r2SCAN+rVV10 gives YMg2Sb2 [P-3m1, No. 164] a number of 4d electrons per yttrium atom in filled states of 2.3, an E_F-referenced center of mass of the occupied Y 4d partial DOS of -2.92 eV, a number of 5s electrons per antimony atom in filled states of 1.7, an E_F-referenced center of mass of the occupied Sb 5s partial DOS of -10.64 eV, a number of 5p electrons per antimony atom in filled states of 4.5 and an E_F-referenced center of mass of the occupied Sb 5p partial DOS of -3.76 eV. r2SCAN+rVV10 gives C10H8AgCuN5O8 [P-1, No. 2] an average volume per atom of 10.1 A^3/atom. HSE06 hybrid DFT gives C9H9N5O3 [Cc] a calculated band gap of 3.61 eV. r2SCAN meta-GGA gives Cs3CmSb2O6 [P-3m1, No. 164] a shortest Sb–O bond length of 1.94 angstrom, a Cm–O nearest-neighbor distance of 2.37 angstrom and a shortest Cs–O bond length of 3.17 angstrom. HSE06 hybrid DFT gives RuV4S8 [P6_3/mmc, No. 194] a magnitude of the largest V magnetic moment within atomic spheres of 1.27 μ_B and a magnitude of the largest Ru magnetic moment within atomic spheres of 0.39 μ_B. r2SCAN meta-GGA predicts that La2Pd4ZnSb3 [P-4m2] has a L* of 73, a colour parameter a* of 0.00, a CIELAB yellow-blue coordinate b* of 6 and a C*_ab of 6. r2SCAN meta-GGA predicts that Y4Ga2S [C2/m, No. 12] has a magnitude of C_Q(S) of 2.11 MHz and a highest ν_NQR(S) of 1.20 MHz. r2SCAN+rVV10 shifted to the HSE06 gap gives C8H2O3Br2 [P-1, No. 2] a direct absorption onset at α = 1 μm⁻¹ of 3.48 eV, a calculated excess of the optical onset over the energy gap of 0.12 eV, a direct absorption onset at α = 10 μm⁻¹ of 3.66 eV, an α_dir(589 nm) of 0.00 per μm and an ideal solar cell efficiency η (thickness L = 0.5 μm, direct absorption) of 1.4 %. HSE06 hybrid DFT gives Rb2LiFeAs2 [Ibam, No. 72] a calculated direct gap E_g^dir of 1.56 eV. r2SCAN meta-GGA predicts that YZrRu4 [F-43m, No. 216] has a L* of 90, a colour parameter a* of -3, a CIELAB yellow-blue coordinate b* of 3 and a C*_ab of 4. r2SCAN shifted to the HSE06 gap gives RbPuP2S7 [P21/c] a direct absorption onset at α = 1 μm⁻¹ of 3.19 eV, a calculated excess of the optical onset over the energy gap of 0.02 eV, a direct absorption onset at α = 10 μm⁻¹ of 4.96 eV, an α_dir(589 nm) of 0.00 per μm and an ideal solar cell efficiency η (thickness L = 0.5 μm, direct absorption) of 1.9 %. r2SCAN+rVV10 gives BaLa2P [R3m, No. 160] a shortest La–P bond length of 2.91 angstrom and a nearest-neighbour Ba–Ba distance of 4.21 angstrom.